Simulation summary

Formula & Space group & Theory & Volume per atom [Å³ per atom] \\
\hline
ZrAs2O5 & P1 & r²SCAN+rVV10 & 12.9 \\
Li2Ni2S3O12 & C2/c & r²SCAN+U & 12.0 \\
La7Ti4OsO21 & P3c1 & r²SCAN+U & 12.4 \\
Nb3C & I4/mmm & r²SCAN & 15.3 \\
RuMg3O5 & Cm & r²SCAN & 10.5 \\
HfRhAg2O5 & P21/m & r²SCAN & 13.2 \\
Mn2Li2GeO5 & Imm2 & r²SCAN & 11.4 \\
Ti2FeO6 & P42/mnm & r²SCAN+U & 10.4 \\
Au2GaSi2 & C2/m & r²SCAN & 19.1 \\
PaInO4 & C2/c & r²SCAN & 12.9 \\
CoSbF6 & P1 & r²SCAN+U+rVV10 & 12.9 \\
Cu2TaO4 & P4122 & r²SCAN & 11.4 \\
PmP2O6Br & I4/mmm & r²SCAN+rVV10 & 23.1 \\
NbSrO2 & Immm & r²SCAN & 15.0 \\
lithium hexafluoroaluminate & P21/c & r²SCAN0 & 8.9 \\
SnFeSe2O6 & P21/c & r²SCAN+U+rVV10 & 13.1 \\
Pd3RuP5 & Cc & r²SCAN+rVV10 & 15.6 \\
Ga3Ru4Cr & I4/mmm & GGA-PBEsol & 13.1 \\
Ca4C3 & C2/m & r²SCAN & 21.5 \\
Ti5Mn3N5 & P4/mmm & r²SCAN & 10.5 \\
HfMn6Ge6 & P6/mmm & r²SCAN & 14.0 \\
KClF6 & R-3 & r²SCAN & 14.1 \\
Hf2PNSe & R-3m & r²SCAN+rVV10 & 18.2 \\
WSr3Te5 & P-1 & r²SCAN & 34.7 \\